Calculated properties

second transition state in the aqueous oxidation of the Ge-Ge bond of Ge(GeH3)(OH)F-GeH3 (a cluster model of germanium) by peracetic acid, 3 further explicit waters, etchant at 1 mol/L, multistep oxidation; at this point: Ge-O forms, Ge-Ge breaks, O-O breaks and H transfer
functional: ωB97M-V/SMD//B3LYP-D4
remark: probably too high, as this functional overestimates saddles with a long O-O bond
Wiberg bond index (WBI) for the Ge-Ge bond to the departing group: 0.67
central Ge atomic charge (IAO): 1.05 e
partial charge on the leaving germanium from intrinsic atomic orbital analysis: 0.33 e

second transition state in the aqueous cleavage of the Ge-Ge bond of Ge(OH)2F-GeH3 (a cluster model of germanium) by F⁻, 3 further explicit waters, etchant at 1 mol/L, associative path; at this point: Ge-F forms
functional: ωB97M-V/SMD//B3LYP-D4
Wiberg bond index (WBI) for the Ge-Ge bond to the departing group: 0.89
central Ge atomic charge (IAO): 1.38 e
partial charge on the leaving germanium from intrinsic atomic orbital analysis: 0.20 e
Wiberg bond index of the forming Ge–F bond: 0.17

second transition structure in the aqueous cleavage of the germanium-germanium bond of Ge(GeH3)(OH)2-GeH3 (a cluster model of germanium) by OH⁻, 6 further explicit waters, etchant at 1 mol/L, associative path; at this point: Ge-Ge breaks
functional: ωB97M-V/SMD//B3LYP-D4
Wiberg bond index (WBI) for the Ge-Ge bond to the departing group: 0.24
central Ge atomic charge (IAO): 1.26 e
partial charge on the leaving germanium from intrinsic atomic orbital analysis: -0.34 e

first transition state in the aqueous cleavage of the Ge-Ge bond of Ge(OH)2F-GeH3 (a cluster model of germanium) by OH⁻, 3 further explicit waters, etchant at 1 mol/L, associative path; at this point: Ge-O forms and 2 H transfers
functional: ωB97M-V/SMD//B3LYP-D4
Wiberg bond index (WBI) for the Ge-Ge bond to the departing group: 0.90
central Ge atomic charge (IAO): 1.37 e
partial charge on the leaving germanium from intrinsic atomic orbital analysis: 0.26 e
Wiberg bond index of the forming Ge–O bond: 0.28

first transition state in the aqueous cleavage of the Ge-Ge bond of Ge(GeH3)2(OH)-GeH3 (a cluster model of germanium) by water (helped by H3PO4), 3 further explicit waters, etchant at 1 mol/L, direct path with no adduct; at this point: Ge-O forms, Ge-Ge breaks and 2 H transfers
functional: ωB97M-V/SMD//B3LYP-D4
Wiberg bond index (WBI) for the Ge-Ge bond to the departing group: 0.16
central Ge atomic charge (IAO): 0.81 e
partial charge on the leaving germanium from intrinsic atomic orbital analysis: -0.36 e
Wiberg bond index of the forming Ge–O bond: 0.71

first transition state in the aqueous cleavage of the Ge-Ge bond of GeH(GeH3)(OH)-GeH3 (a cluster model of germanium) by HF with H3O⁺, 3 further explicit waters, etchant at 1 mol/L, its parts already together, associative path; at this point: Ge-F forms and H transfer
functional: ωB97M-V/SMD//B3LYP-D4
Wiberg bond index (WBI) for the Ge-Ge bond to the departing group: 0.97
central Ge atomic charge (IAO): 0.53 e
partial charge on the leaving germanium from intrinsic atomic orbital analysis: 0.30 e
Wiberg bond index of the forming Ge–F bond: 0.21

the first transition state in the aqueous cleavage of the Ge-Ge bond of Ge(OH)-Ge at a corner of a ten-atom cage cut from germanium and capped with H, as on a (111) face (a cluster model of germanium) by water, 3 further explicit waters, in pure water, associative path; at this point: Ge-O forms and 2 H transfers
functional: ωB97M-V/SMD//B3LYP-D4
Wiberg bond index (WBI) for the Ge-Ge bond to the departing group: 0.77
central Ge atomic charge (IAO): 0.62 e
partial charge on the leaving germanium from intrinsic atomic orbital analysis: -0.03 e
Wiberg bond index of the forming Ge–O bond: 0.33

second transition structure in the aqueous cleavage of the germanium-germanium bond of Ge(GeH3)(OH)2-GeH3 (a cluster model of germanium) by HF2⁻, 3 further explicit waters, etchant at 1 mol/L, associative path; at this point: Ge-Ge breaks
functional: ωB97M-V/SMD//B3LYP-D4
Wiberg bond index (WBI) for the Ge-Ge bond to the departing group: 0.11
central Ge atomic charge (IAO): 1.35 e
partial charge on the leaving germanium from intrinsic atomic orbital analysis: -0.38 e